Simulation summary

1. In2GaAlN4(11-20) slab (P3m1), 8.4 Å film: HSE06@PBE calculated energy band gap 1.65 eV
2. Cu (Fm-3m), Nb substituting for Cu, 1 in 27: GGA-PBEsol substitution energy E_sub 1.48 eV